Computed values

According to HSE, rhombohedral ordered In0.5Al0.5P0.75As0.25 [R3m] has a calculated minimum direct band gap of 1.775 eV.
According to r²SCAN, tetragonal ordered Mg0.4Zn0.6Te [I-4m2] (+1.5% uniaxial strain along [110]) has a total energy per atom referenced to zero strain of 0.727 meV/atom and a uniaxial stress (tension positive) of 0.516 GPa.
According to SevenNet-0 (machine-learned potential), cubic Li2RhSb [F-43m] (remark: without LO-TO splitting) has an ω_max(Γ) of 346 cm^-1.
At the BLYP level, tetragonal Pd2AgZn [P4/mmm] (on the lattice of Au2AgZn) (remark: doubtful) shows a mean carrier speed at the Fermi energy of 9.670 10⁵ m/s.
According to GFN1-xTB (tight binding), zinc-blende InP [F-43m] (-2.25% biaxial strain in the (110) plane, other dimensions held) has a total energy per atom referenced to zero strain of 13.75 meV/atom and an average in-plane stress (tensile positive) of -3.859 GPa.
According to HSE, orthorhombic ordered In0.25Ga0.5Al0.25As [Pmm2] has a calculated minimum direct band gap of 1.294 eV.
According to GGA-PBEsol, monoclinic ordered LaAl0.5In0.5O3 [P2_1/c] (remark: without LO-TO splitting) has an ω_max(Γ) of 662 cm^-1.
At the optB88-vdW level, post-aragonite SrCO3 [Pmmn] (remark: doubtful: it includes the strain energy of another functional's geometry) shows a formation energy of -2.54 eV/atom. As measured, SrCO3 (strontianite, Pnma) has a formation enthalpy of -1218.7 kJ/mol, or -2.5262 eV/atom (298.15 K).
At the HSE level, tetragonal Cu2IrZn [P4/mmm] shows a DOS within ~0.2 eV of E_F of 0.392 states/eV per atom and a mean carrier speed at the Fermi energy of 5.935 10⁵ m/s.
At the GGA-PBEsol level, BeCdZn2S4 [R3m] shows an ε(0) of 9.2.
According to LDA (VWN), orthorhombic TaWRu3 [Cmcm] has a DOS within ~0.2 eV of E_F of 0.734 states/eV per atom.
According to r²SCAN, GaSbO4 [P2/c] has an avg. distance from Ga to its 6 NNs of 1.982 Å.
According to HSE, monoclinic BaTeF6 [C2/m] (on the lattice of SrTeF6) (remark: doubtful: a control may not isolate what it is meant to, or may not be quite as described) has a calculated minimum direct band gap of 5.511 eV.
According to PET-MAD-S 1.6 (machine-learned potential), triclinic ordered Cu2ZnSnSe3.5S0.5 [P1] has a lowest zone-center optical phonon frequency (negative if imaginary) of 43.95 cm^-1.
At the GGA-PBEsol level, monoclinic Fe6Co4NiPd [C2/m] shows a formation energy of 0.05 eV/atom.
At the AM05 level, orthorhombic ordered Hf0.5Ti0.5GeO4 [Pmmm] shows a calculated minimum direct band gap of 1.237 eV.
According to SCAN+rVV10, orthorhombic RbCa2Cl5 [Immm] has a formation energy of -2.67 eV/atom.
According to PET-MAD-S 1.6 (machine-learned potential), tetragonal Ba2LaAgF8 [I4/mmm] has a lowest zone-center optical phonon frequency (negative if imaginary) of 47.25 cm^-1.
At the PET-OMat-S (machine-learned potential) level, cubic RuNiZnGa [F-43m] shows a bulk elastic modulus of 174 GPa.
At the r²SCAN level, monoclinic ordered Sn0.25Si0.25Ge0.5 [C2/m] shows a lattice constant a of 13.72 Å, a b of 4.111 Å, a c-axis lattice parameter of 7.146 Å, a ρ of 4.883 g/cm3, an average nearest-neighbor distance ⟨d_NN⟩ of 2.461 Å and a conventional-cell β of 99.84 degrees.
At the GGA-PBEsol level, tetragonal ZrRu2Sb [P4/mmm] shows a Debye temperature from elastic wave velocities of 358.9 K.
At the rVV10 level, monoclinic HfTe2Se [P2_1/m] shows a formation energy of -0.69 eV/atom.
According to r²SCAN+rVV10, trigonal AlSiTe3 [P-31m] (on the lattice of InSiTe3) has a lowest zone-center optical phonon frequency (negative if imaginary) of 64.32 cm^-1.
At the GGA-PBEsol level, trigonal CsTiO6Cl [P312] (-1.2% biaxial strain in the (0001) plane) shows a calculated band-gap energy of 1.30 eV.